DFT results

With r²SCAN+rVV10, we obtain for tetragonal YB₂C₂ (P4/mbm, #127) a lowest plasma energy ħω_p over all polarisations of 5.22 eV, a total solar absorptance of a smooth, flat surface of 48 %, a plasmonic figure of merit −ε′/ε″ at 633 nm of 0.03, a reflectance (633 nm) of 44 %, a daylight transmittance at a film thickness of 10 nm of 65 % and a reflectance contrast between polarisations at 633 nm of 24 points.

With r²SCAN+rVV10, we obtain for monoclinic Li₃YI₆ (lithium yttrium iodide) (C2, #5) a density of 4.40 g/cc, an energy relative to competing phases of 3 meV/atom and an atomisation energy per atom of 3.26 eV/atom.

With r²SCAN+rVV10, we obtain for rhombohedral Ba₂SbCl (R-3m, #166) a heat of formation of -1.93 eV/atom.

Calculations on cubic TlWO₃ (Pm-3m, #221) with r²SCAN, from the optical spectrum yield an intraband plasma frequency of 5.11 eV.

With r²SCAN, of the electrons alone, at long wavelengths, we obtain for half-Heusler ZrRuTe a refractive index n of 3.962 and an optical birefringence of 0.000.

Calculations on monoclinic PdPtGe₂Se₂ (P2₁, #4) with r²SCAN+rVV10 yield a wavenumber of the highest vibrational mode at the Brillouin zone center with TO–LO splitting of 253 cm⁻¹.

With r²SCAN with independent particles and HSE06's gap, at 589 nm, we obtain for orthorhombic K₂PdH₂ (Fdd2, #43) (gap: HSE06, wavelength: 589, thickness: 500) a n at 589 nm (for ħω < direct Eg) of 2.37 and a birefringence Δn at 589 nm for a photon energy below the direct gap of 0.780.

With r²SCAN+rVV10, we obtain for 2H-tungsten ditelluride (P6₃/mmc, #194) a DOS effective mass of electrons mde of 1.55 m0, a lightest principal electron mass of 0.45 m0, an electron effective mass in the heaviest direction of 0.49 m0, a CB to CB+1 separation ΔE at the CBM k-point of 0.71 eV, a hole DOS mass of 1.20 m0 and a mh* along the lightest direction of 0.57 m0.

Calculations on tetragonal InSn₂Br₄Cl (I4/mcm, #140) with DFT (r2SCAN) yield a density of 4.75 g/cc, an energy relative to competing phases of 8 meV/atom and an atomisation energy per atom of 2.82 eV/atom.

Calculations on KMnSb (P4/nmm) with r²SCAN, averaged at 300 K yield a mean hole effective mass mh* of 0.83 m0.

Calculations on Th2O(PO4)2 (Cmce) with DFT (r2SCAN) yield a heat of formation of -3.29 eV/atom.

With DFT (r2SCAN), we obtain for tetragonal LuPaO₄ (I4₁/amd, #141) (treated as non-magnetic) a cell volume per atom of 12.5 Å3/atom.

Calculations on anti-Ruddlesden-Popper Sr4Sb2O (I4/mmm) with DFT (r2SCAN) yield an electronic part of the relative permittivity (εel) of 7.18.

Calculations on tetragonal Mo₂IrB₂ (P4/mbm, #127) with DFT (PBEsol) yield a net magnetic moment μ of 0.00 μ_B/atom.

With hybrid DFT (HSE06), we obtain for tetragonal RaAc₂Sn₂GeO₁₀ (P4/mmm, #123) a cell volume per atom of 14.6 Å3/atom.

Calculations on hexagonal Na₄Be₄AsP₃ (P-6m2, #187) with DFT (r2SCAN) yield a theoretical min. direct gap of 1.93 eV.